DFT results

- CoSBr, sheet: LDA (remark: doubtful) DOS near EF (about ±0.2 eV) 0.330 states/eV per atom
- Ga₃NSb₂ (space group Immm, #71): rev-vdW-DF2 DOS near EF (about ±0.2 eV) 0.291 states/eV per atom
- Mo₄NbY (space group F-43m, #216): PBE DOS near EF (about ±0.2 eV) 0.549 states/eV per atom
- antiperovskite InLa₃C: WC DOS near EF (about ±0.2 eV) 0.739 states/eV per atom